DFT results

## CoPt2Cu4 (P1)
DFT-r2SCAN results
density of states within about 0.4 eV of the Fermi level: 0.483 states/eV per atom
spin polarisation near the Fermi level: -35.99 %
largest spin moment on one atom: 1.995 μB

## rhombohedral ScV2AlO6 (R3, rhombohedral), zinc atom occupying an aluminum lattice site (Zn_{Al}), 1 out of 4
DFT-r2SCAN results
spin polarisation near the Fermi level: 100 %
net spin moment of the cell: 15 μB

## monoclinic Mo2VSe6 (Cm, monoclinic), neutral interstitial vanadium, 27-atom supercell
rVV10 results
density of states within about 0.4 eV of the Fermi level: 0.168 states/eV per atom
spin polarisation near the Fermi level: 38.11 %
net spin moment of the cell: 2.029 μB
largest spin moment on one atom: 1.864 μB

## (100) orthorhombic MgNb2S4 surface (Pnnm, orthorhombic), 5.7 Å thick film
r²SCAN+SOC results
remark: doubtful: it includes the strain energy of another functional's geometry
surface energy: 1.21 J/m²

## hexagonal LaPt4Zn6 (P-6m2, hexagonal)
sX-LDA results
density of states within about 0.4 eV of the Fermi level: 0.311 states/eV per atom

## (010) orthorhombic YNiGa surface (Pnma, orthorhombic), 8.5 Å thick film
rev-vdW-DF2 results
remark: doubtful: it includes the strain energy of another functional's geometry
surface energy: 1.56 J/m²

## CsBF4 (Pnma)
DFT-HSE06 results
calculated band gap: 9.81 eV

## trigonal ScIn2Ga3N6 (P3m1, trigonal), lead atom occupying a gallium lattice site (Pb_{Ga}) (site 2 of 3), x_Pb = 16.7%
DFT (LDA) results
calculated gap between filled and empty levels: 0.000 eV

## orthorhombic Ir2Co4Pt (Imm2, orthorhombic)
DFT (LDA) results
net magnetic moment: 0.64 μB per atom

## hexagonal La3NiSn (P63/mmc, hexagonal)
DFT (LDA) results
remark: doubtful: it includes the strain energy of another functional's geometry
formation energy: -0.44 eV per atom

## L12 TaRh3 (Pm-3m), Mg substituting for Ta, 1 in 8
DFT-r2SCAN results
lattice constant a: 3.862 Å
mean distance from the doped site to its 12 nearest neighbours: 2.756 Å
change in volume per atom: -0.104 %

## TiSn3SAsSe6 (Cm), close pair
HSE06+D3(BJ) results
density of states within about 0.4 eV of the Fermi level: 0.193 states/eV per atom

## tolbachite (CuCl2) (C2/m, monoclinic), two-dimensional crystal, 5 ML
rev-vdW-DF2 results
mean distance to the nearest neighbour: 2.286 Å
height between the outermost atoms: 25.49 Å
mean spacing of the layers: 5.684 Å

## orthorhombic Mg10NiRh7Bi2 (Imm2, orthorhombic), dopant pair: middle
PET-MAD-S 1.6 (machine-learned potential) results
interaction energy of the pair (negative for attraction): 0.008 eV

## (101) tetragonal LaAgF4 surface (P4/mmm, tetragonal), 9.9 Å thick film
DFT-r2SCAN results
ionization potential: 6.17 eV

## monoclinic ordered Mg0.5Cd0.5Se (Cm, monoclinic)
MACE-MPA-0 (machine-learned potential) results
formation energy: -0.94 eV per atom

## trigonal ordered Ga0.875Al0.125Se0.75S0.25 (P3m1, trigonal)
r²SCAN+D3(BJ) results
calculated widest gap near the Fermi level: 1.425 eV
calculated gap between filled and empty levels: 1.425 eV

## trigonal PdSn6Bi2 (P31m, trigonal), lead atom occupying a bismuth lattice site (Pb_{Bi}), 1 out of 6
DFT-r2SCAN results
substitution energy: -0.18 eV

## Sb3AsS6, two-dimensional crystal
rev-vdW-DF2 results
calculated widest gap near the Fermi level: 0.973 eV
calculated gap between filled and empty levels: 0.973 eV

## WInO4 (P-3m1)
PET-OMat-S (machine-learned potential) results
volume: 19.4 Å³ per atom

## tetragonal ScCoFeSi2 (I-4m2, tetragonal), osmium atom occupying an iron lattice site (Os_{Fe}), 1 out of 5
OFR2 results
density of states within about 0.4 eV of the Fermi level: 0.558 states/eV per atom

## Mg5Sb (Cmmm), Sn substituting for Mg (site 2 of 3), 1 in 30
AM05 results
remark: doubtful: it includes the strain energy of another functional's geometry
substitution energy: -0.15 eV

## Y6As5S (C2/m), neutral Y vacancy (site 1 of 2), 36-atom cell, from the pure elements
DFT-HSE06 results
remark: doubtful: it includes the strain energy of another functional's geometry
formation energy: 4.98 eV

## tetragonal MgMnAu2 (P4/mmm, tetragonal)
OFR2 results
net magnetic moment: 1.04 μB per atom